{"compound": "AuIrVW", "space_group": "Pmmm, orthorhombic", "method": "HSE06", "min. optical phonon freq. at Γ (imag. as negative) [cm-1]": 66.39}
{"compound": "Cu2In2SeSTe2", "space_group": "C2", "method": "PBEsol+D3", "remark": "doubtful: the gap is so narrow that the bands may be crossed or inverted", "computed band-gap energy [eV]": 0.03}
{"compound": "1T-vanadium diselenide", "space_group": "P3̄m1, trigonal", "system": "biaxial ε∥ = +1.6%, (0001) plane", "method": "rVV10", "D(E) averaged from about 0.2 eV below to about 0.2 eV above EF [states/eV per atom]": 0.634, "mean magnitude of the group velocity on the Fermi surface [10⁵ m/s]": 1.930, "degree of spin polarisation around EF [%]": 41.61, "largest on-site spin moment [Bohr magnetons]": 1.022, "energy difference ΔE with respect to the unstrained lattice [meV/atom]": 2.786, "⟨σ∥⟩ (tension positive) [GPa]": 1.209}
{"compound": "BiOTe", "space_group": "I4/mmm, tetragonal", "method": "r2SCAN+D4", "volume [Å3/atom]": 23.5}